Computed values

Within PBEsol, PtNiSi2 (Cc, monoclinic) (remark: doubtful: it includes the strain energy of another functional's geometry) is found to have a formation energy from the elements of -0.7 eV atom⁻¹.
Within r2SCAN+rVV10, PbHgO2 (Pmma, orthorhombic) (remark: doubtful: it includes the strain energy of another functional's geometry) is found to have a formation energy from the elements of -0.8 eV atom⁻¹.